DFT-PBEsol run on Ge5Si [P3m1], +2.25% (11-20) biaxial strain finished: V/N = 23.2 Å^3/atom